First-principles data

Formula, Case, Functional, Remark, Φ [eV], Work function change relative to the unmodified surface [eV]
"Rh(111) slab, initially bare, with I surface coverage of 12.1 atoms per square nanometre", 0.75 nm^2 surface supercell, r2SCAN+rVV10, "a rebuilt layer, which a real surface needn't reach; r2SCAN+rVV10's magnetism here may be an artefact; this method missed its lab check on level shifts", 6.05, 0.81